Computed values

Crystal  Case  Method  Remark  C_Q (e²qQ/h) of ¹⁷O [MHz]
gallium zinc oxide (amorphous, 1 Ga per 5 Zn)  O atom (bonded to 1 Ga and 3 Zn at 1.87 to 2.08 Å), defect-free quenched configuration #6  r2SCAN with semicore states  such values missed their lab check; a learned potential made the glass  -2.88